DFT results

Q: What does r2SCAN+rVV10 give for the reaction B-O + HF → B-F + H-O of one molecule with one B-O bond in BPSG (Si₂₈B₆P₄O₇₅ model, Si:B:P = 14:3:2) (at one 1.37 Å bond picked for a low transition state, with the attacked B bonded to 3 O, and the leaving O to 1 B and 1 Si at an angle of 127° to the bond, at the transition state) (remark: the glass is a bond-switching model)?
A: The Bader charge on B at the site of attack is 2.44 e, the net atomic charge of the leaving O from Bader analysis is -1.55 e, the Bader charge of the fluorine from the molecule is -0.77 e and the QTAIM charge of the transferred H atom is 0.68 e.

Task: estimate the r2SCAN+rVV10 result for the reaction B-C + HF → B-F + H-C of one molecule with one B-C bond in amorphous SiBCN with 8% H (modelled as Si28B24N54C8H10) (at one 1.59 Å bond picked for a low transition state, with the attacked B bonded to 2 N and 1 C, and the leaving C to 3 B and 1 Si at angles of 99°, 116° and 126° to the bond, at the transition state) (remark: the glass is a bond-switching model).
Answer: Bader charge on B at the site of attack 2.18 e, net atomic charge of the leaving C from Bader analysis -2.47 e, Bader charge of the fluorine from the molecule -0.75 e and QTAIM charge of the transferred H atom 0.50 e